Task: estimate the HSE06 hybrid DFT result for a substitutional Mn impurity at the Ge site in orthorhombic GeSe (remark: this charge state isn't settled).
Answer: distance from the Mn atom to its nearest neighbour, Se (charge 0) 2.57 Å, displacement of the Mn atom from the lattice site (charge 0) 0.59 Å, distance from the Mn atom to its nearest neighbour, Se (charge -2) 2.57 Å and displacement of the Mn atom from the lattice site (charge -2) 0.70 Å